crystal	space group	system	method	remark	result
Cu atom inserted into amorphous Na2Si2O5	-	charge state 0, averaged over the lowest-energy site in each cell	HSE06 on r2SCAN geometries	not checked against measurements; a learned potential made the glass; charge or spin leaves the guest in some cells; an electronic state is unsure	solution energy referenced to the isolated Cu atom -0.54 eV
TiSi2	Fddd, No. 70	H at a vacancy trap on the Ti sublattice, H adjacent to 2 Si and 1 Ti, including the cost of creating the Ti vacancy, relative to gas-phase H2 and pure titanium	PBEsol on rescaled r2SCAN geometries	not checked against measurements	energy of solution ΔE_sol (ZPE not included) 4.26 eV; solution energy E_sol with r²SCAN ZPE 4.30 eV
Ti atom inserted into amorphous WSi2	-	seeded in the largest open-volume sites and relaxed, site-averaged	RPBE on r2SCAN geometries	not checked against measurements; a learned potential made the glass	insertion energy relative to bulk Ti -1.15 eV
Ta2N	P-31m	interstitial O, most stable site, O next to 6 Ta and 2 N, O taken from O2 gas	r²SCAN	not checked against measurements	energy of solution ΔE_sol (ZPE not included) -1.78 eV; dissolution energy including zero-point vibrational energy -1.75 eV
K atom inserted into amorphous MgAl2O4	-	charge q = +1, E_F − E_VBM = E_g/2, mean of the per-cell minimum-energy sites	PBEsol on r2SCAN geometries	not checked against measurements; a learned potential made the glass	insertion energy relative to bulk K -1.10 eV; solution energy referenced to the isolated K atom -2.03 eV
an extra Ti atom in amorphous Ti35Al15N50	-	relaxed from the largest voids, mean over sites	r²SCAN	not checked against measurements; a learned potential made the glass; the glass settled further at some sites	insertion energy relative to bulk Ti -1.12 eV
non-crystalline SiO2 with 1 mol of OH per 6 mol of Si (simulation cell Si36O75H6)	-	one H2O molecule, lowest-energy interstitial site of one cell, centre 2.35 Å from the nearest pristine host atom, shortest contact with the host O···H 1.59 Å	r2SCAN on r2SCAN+rVV10 geometries	not checked against measurements; the glass is a bond-switching model	solution energy (relative to the free gas, negative if bound) -0.61 eV
Pb atom inserted into amorphous InGaZnO4	-	charge q = +4, E_F − E_VBM = E_g/2, mean of the per-cell minimum-energy sites	DD-PBE0 on r2SCAN geometries	not checked against measurements; a learned potential made the glass	solution energy referenced to the isolated Pb atom -3.93 eV
WSi2	I4/mmm, No. 139	tantalum substitutional on tungsten, chemical potentials bounded by the elemental phases or spontaneous vacancy formation, competing compounds not considered	optB86b-vdW on r2SCAN geometries	not checked against measurements; may not be converged with the cell's size	dissolution energy of Ta from bulk Ta (W-rich) -0.26 eV; dissolution energy of Ta from bulk Ta (Si-rich) -1.18 eV
Ta2C	P-3m1	Ni on C's site, rich limits set by the pure elements or spontaneous vacancies, ignoring other compounds	optB86b-vdW on r2SCAN geometries	not checked against measurements	dissolution energy of Ni from bulk Ni (Ta-rich) 3.22 eV; dissolution energy of Ni from bulk Ni (C-rich) 5.21 eV
TiC	Fm-3m, No. 225	B at a vacancy trap on the C sublattice, relative to the defect-free crystal, B adjacent to 6 Ti, B2H6 as B source and H2 as by-product, pure C as reservoir for the removed C	RPBE on rescaled r2SCAN geometries	not checked against measurements	energy of solution ΔE_sol (ZPE not included) 1.27 eV; solution energy E_sol with r²SCAN ZPE 0.95 eV
excess Ru atom dissolved in methylated organosilicate (SiCOH), one –CH3 per Si	-	charge q = +2, E_F − E_VBM = E_g/2, mean of the per-cell minimum-energy sites	r²SCAN	not checked against measurements; the glass is a bond-switching model	insertion energy relative to bulk Ru 7.26 eV; solution energy referenced to the isolated Ru atom 0.98 eV
TiN	Fm-3m, No. 225	tantalum at an interstitial site	r²SCAN	not checked against measurements; it pushes an atom of Ti off its site	E_sol(Ta) vs. bulk Ta 10.47 eV
TiB2	P6/mmm, No. 191	copper substitutional on titanium	RPBE on r2SCAN geometries	not checked against measurements; may not be converged with the cell's size	Cu impurity formation energy, referenced to bulk Cu and bulk Ti 4.86 eV
NiAl	Pm-3m, No. 221	silicon substitutional on nickel	PBEsol on r2SCAN geometries	not checked against measurements	Si impurity formation energy, referenced to bulk Si and bulk Ni 1.93 eV
regular-density glassy SiO2 (structure created by bond switching)	-	one N2 molecule, lowest-energy interstitial site of one cell, centre 3.06 Å from the nearest pristine host atom, shortest contact with the host N···O 2.94 Å	r2SCAN+rVV10	not checked against measurements; the glass is a bond-switching model	solution energy (relative to the free gas, negative if bound) -0.29 eV; ZPE term in the dissolution energy 0.03 eV